Simulation summary

## surface dissociation of SiH* to H* + Si* on Mo(110) precovered by silicon (14.3 atoms nm⁻²), supercell area of 1.12 nm²
rev-vdW-DF2 results
remark: the surface itself rearranges
breaking Si-H bond distance at the TS: 2.00 Å
imaginary frequency of the transition state (magnitude, rigid slab): 309 cm⁻¹
total net Bader charge of the adsorbed species in the TS geometry: -0.63 e
ZPE difference between transition state and initial state: -0.05 eV

## low-density amorphous InGaZnO4 (5.24 g/cm³), In atom (with a share of the trapped electrons; neighbours O at 2.16, 2.25, 2.30 and 2.39 Å; nearest metal In at 3.04 Å; 5.12 Å from the defect) at an O vacancy holding one H (charge -1; as H on metal; the missing O was bonded to 1 In, 1 Ga and 1 Zn; nearest metals Ga at 1.8 Å, Zn at 2.1 Å, In at 2.3 Å, Zn at 2.9 Å and Zn at 3.2 Å)
r²SCAN results
remark: not checked against measurements; a learned potential made the glass; it may ionize in a larger cell; metals trap two of the electrons, and in HSE06 such forms are almost never as stable as charge +1; without the cell's charged background, about 0.2 eV higher per unit of positive charge; with the core hole its sign may differ
initial-state contribution to the In 1s binding energy shift from the average over In atoms in the defect-free film: -0.02 eV
In 1s binding energy shift without final-state effects, relative to the same atom in the absence of the defect: -0.16 eV